1. 2,5-dithiobiurea (space group No. 14): r²SCAN+D3(BJ) mean electron effective mass 3.47 electron masses
2. Sn2Ba7Li2P12O40 (space group No. 2): r²SCAN+rVV10 mean electron effective mass 5.82 electron masses
3. C6Al2Cl10N2S4 (space group No. 2), at 3 GPa: HISS mean electron effective mass 2.65 electron masses
4. Bi2Si2O7 (space group No. 12), +0.5% isotropic strain within the (001) plane: mBJ mean electron effective mass 0.83 electron masses
5. Ga8AsP3Sb4 (space group No. 5): DFT (PBEsol) mean electron effective mass 0.04 electron masses
6. chalcopyrite cadmium silicon arsenide, -1.5% isotropic strain within the (100) plane: HSE06 hybrid DFT mean electron effective mass 0.09 electron masses
7. ZrHfN2O (space group No. 107): LDA+U (remark: doubtful) mean electron effective mass 0.31 electron masses
8. C2H6Hg2O6S2 (space group No. 15), at 1.5 GPa: HSE06+D3(BJ) mean electron effective mass 0.64 electron masses
9. CrFCl2 (space group No. 71), -1% isotropic strain within the (001) plane: SCAN (remark: doubtful) mean electron effective mass 1.26 electron masses
10. TiSSe (space group No. 24): DFT (PBEsol) mean electron effective mass 1.32 electron masses
11. Ga2In4P5As (space group No. 156): r2SCAN meta-GGA mean electron effective mass 0.08 electron masses
12. ordered SnS0.5Se0.5 (space group No. 26): DFT-LDA mean electron effective mass 0.23 electron masses
13. Sn2HfSSe5 (space group No. 156), under uniaxial strain of -0.75% in the [1-100] direction: TASK mean electron effective mass 0.44 electron masses
14. CsAlSe2 (space group C2/c), on the lattice of CsGaSe2: DFT (PBEsol) (remark: doubtful: two programs disagree under PBEsol) mean electron effective mass 0.26 electron masses
15. C15H15N3O2 (space group No. 2), at 1 GPa: rVV10 mean electron effective mass 3.20 electron masses
16. Hf3Sr4O10 (space group No. 139), +0.5% isotropic strain within the (110) plane: DFT (PBEsol) mean electron effective mass 0.49 electron masses
17. YbCs2BrCl3 (space group No. 67): DFT (PBEsol) mean electron effective mass 0.39 electron masses
18. AlAuSe2 (space group No. 122): HSE06 hybrid DFT mean electron effective mass 0.11 electron masses
19. antimony oxybromide (space group No. 129), +1.5% isotropic strain within the (001) plane: LDA (VWN) mean electron effective mass 0.34 electron masses
20. ZrCu2BeS4 (space group No. 1): DFT (PBEsol) mean electron effective mass 0.99 electron masses
21. C12H28NiP2Se4 (space group No. 14): rVV10 (remark: doubtful) mean electron effective mass 2.23 electron masses
22. CuSiAsS (space group No. 160): r2SCAN meta-GGA mean electron effective mass 0.25 electron masses
23. RuMg2H6 (space group No. 225), under uniaxial strain of +2% in the [111] direction: DFT (PBEsol) mean electron effective mass 0.71 electron masses
24. Bi2AgS3Cl (space group No. 11), -1% isotropic strain within the (001) plane: DFT (PBEsol) mean electron effective mass 0.33 electron masses
25. C22H12S2 (space group No. 4), shear strain of +4.5% between the [010] and [100] directions: HSE06+D3(BJ) (remark: doubtful: the cells may differ in a second way, such as a distortion that only some of them made, so their differences needn't come from the stated change) mean electron effective mass 1.45 electron masses
26. GeCO4 (space group I-4): r2SCAN meta-GGA mean electron effective mass 0.61 electron masses
27. Ca4AsSe2Cl (space group No. 139): DFT (PBEsol) (remark: doubtful) mean electron effective mass 0.39 electron masses
28. HfBaAs2O8 (space group No. 164): r2SCAN meta-GGA mean electron effective mass 0.49 electron masses
29. silver dicyanamide (space group No. 63): rVV10 mean electron effective mass 0.42 electron masses
30. nitrogen dioxide (space group No. 2), at 3 GPa: rVV10 (remark: doubtful) mean electron effective mass 1.83 electron masses
31. magnesium tetraboride (space group No. 62): DFT (PBEsol) mean electron effective mass 0.45 electron masses
32. cadmium orthostannate (space group No. 12): OFR2 mean electron effective mass 0.20 electron masses [experiment: Cd2SnO4 (phase not stated): electron mass 0.22 m_e (film, 2.8e+20 carriers per cm³, degenerate n-type, varies with carrier density)]